Simulation summary

r2SCAN+rVV10 run on amorphous SiOCN with 11 at.% H (Si40O40N18C10H14 model), reaction Si-O + HF → Si-F + H-O of one molecule with one Si-O bond, at one 1.63 Å bond picked as typical, with the attacked Si bonded to 2 O, 1 N and 1 C, and the leaving O to 2 Si at an angle of 126° to the bond, at the transition state (remark: the glass is a bond-switching model; the attacked bond doesn't fully break) finished: QTAIM charge of the attacked Si center = 3.04 e, leaving O Bader charge = -1.58 e, Bader charge q of the F from the incoming molecule = -0.80 e, atoms-in-molecules (AIM) net charge of the transferred hydrogen = 0.68 e
LAK on r2SCAN geometries run on non-crystalline In–Ga–Zn oxide with [In]:[Ga]:[Zn] = 3:1:1, In atom (bonded to 5 O; 2.74 Å from the defect) at interstitial H (charge -1; as a hydroxyl; nearest metals In at 2.5 Å, Zn at 2.7 Å, In at 2.7 Å, In at 2.8 Å and Zn at 3.1 Å) (remark: such values missed their lab check, which had only other elements; a learned potential made the glass; it may ionize in a larger cell; metals trap two of the electrons, and in HSE06 such forms are almost never as stable as charge +1) finished: C_Q(¹¹⁵In) = 183 MHz
ωB97M-V//ωB97X-D3(BJ) run on gaseous CN⁺, cation of: cyano radical finished: spin multiplicity of the ground state = 3
r2SCAN-D4/SMD//B3LYP-D4 run on the aqueous reaction H2O + SiH3(GeH3) → SiH3(OH) + GeH4, undissociated molecules at 1 mol/L in pure water, no explicit solvent (remark: checked against only a few measurements) finished: free-energy change ΔG from reactants to products at 25 °C = -63.0 kJ/mol
PBEsol (partly with r2SCAN force constants) + T-matrix and Boltzmann transport run on 4H-SiC, Mo_Si, 4H polytype, quasi-cubic (k) Si site, neutral, 2 unpaired electrons, 1e20 defects/cm³, averaged over directions (remark: the same calculation in r2SCAN missed its lab check; leaves out scattering by the defect's spin or reorientation; from a small supercell, whose images affect the defect strongly) finished: lattice thermal conductivity (LTC) at T = 200 K = 237 W/mK, lattice thermal conductivity (LTC) at T = 400 K = 120 W/mK, lattice thermal conductivity (LTC) at T = 600 K = 83.8 W/mK
HSE06 run on HfZrO4 in Pc, Ti on Hf's site, polar orthorhombic phase, Hf and Zr in alternate (001) planes, charge -2, spin 1, about C1 symmetry, nucleus: Zr with 7 O at 2.05 to 2.34 Å, 3.38 Å from the atom with the most spin (remark: hardly checked against measurements for such a metal; the isotropic part is numerically unsure by about 3 MHz; the isotropic part lacks core polarization) finished: smallest-magnitude principal value of the ⁹¹Zr hyperfine tensor = 1.08 MHz, zirconium-91 principal hyperfine coupling (intermediate in magnitude) = 1.59 MHz, largest-magnitude principal value of the ⁹¹Zr hyperfine tensor = 1.81 MHz
one-shot HSE06 on r2SCAN+rVV10 orbitals and geometries run on a free-standing (001) film of 6 cation layers cut from polar orthorhombic (Pca21) HfO2, polar axis c, 1×2 cell, with 2 × (OH⁻ added on the positive face and H⁺ added on the negative face), doped with 1 Be for Hf and 1 O vacancy per 52 Å² cell, dopants in the outermost cation layer at the polarization's positive face (remark: the same calculation in r2SCAN+rVV10 missed its lab check; includes a lasting rearrangement of the host; the doped film is only metastable with the dopants in the middle) finished: segregation energy from the film's middle (negative if favorable) = -1.007 eV per Be
rev-vdW-DF2 run on F/Si(111) at 1 ML coverage (one F atop each surface Si), band of the Si-F stretch of F bonded to Si (one mode per cell), 1.2 nm² cell (remark: not checked against measurements; an idealized termination) finished: infrared intensity per cell for polarization perpendicular to the surface = 220 km/mol